Calculated properties

At the DFT-r2SCAN level, the (011) facet of MgMoB4 (space group Immm) (slab: large) shows an adsorption energy of H by r2SCAN of -1.62 eV, an adsorption energy of N by r2SCAN of -1.03 eV and an adsorption energy of H less that of N by r2SCAN of -0.59 eV.

According to the study of adsorption in HSE06 (starting from r2SCAN's structures), the (0001) facet of Ag5Al (space group P-62m) has an adsorption energy of H by HSE06 of -0.09 eV.

At the HSEsol level, Ag4CuCd7In4Se15I (space group P1) shows a density of 5.76 g/cm³ and an energy above competing phases of 26 meV/atom.

At the DFT-r2SCAN level, hafnon (hafnium silicate) shows a mean surface energy of the equilibrium shape of 1.41 J/m², a share of the equilibrium shape on its main form of face of 53 %, a flatness of the equilibrium shape of 1, an elongation of the equilibrium shape of 1.42, a sphericity of the equilibrium shape of 0.90 and a formation energy of a 5 nm particle of -3.324 eV per atom.

According to DFT-r2SCAN, the (1-12) surface of HfZr3O8 (space group P-1) has a surface energy of 1.38 J/m2.

According to DFT-r2SCAN, Ca2Hg5In (space group Pmmn) has a volume of 24.4 Å³/atom.

At the DFT-r2SCAN level, Zr5Os4 (space group I-43m) shows a bulk modulus of 191 GPa.

According to r2SCAN+rVV10, NbPo2 (space group P63/mmc) (remark: the magnetic order is undecided) has a largest atomic moment of 0.74 μB, a magnetisation of 0.00 T and a lead of parallel spins over the best other order of -2 meV per magnetic atom.